| Compound | Symmetry | System | Theory | Remark | Result |
|---|---|---|---|---|---|
| rock-salt manganese mononitride | - | hydrogen at the nitrogen position, 1 of 16 replaced | PBEsol+DMFT | not the ground state | largest screened d-shell local moment in the paramagnetic phase 3.943 μ_B; max. d-shell μ_inst 4.089 μ_B |
| Sc3In2Te6 | C2/m | - | PET-OMat-S (machine-learned potential) | - | compression modulus 29 GPa |
| Ca3Au4Zn2In2 | P-3m1 | neutral Au-on-In antisite, 33-atom cell | DFT-PBEsol | - | N(E) within ~0.4 eV of E_F 0.480 states/eV per atom |
| Co2Pd6Ni | Fmmm | (001) surface, 11.4 Å film | hybrid DFT (HSE06) | - | work function φ 4.7 eV |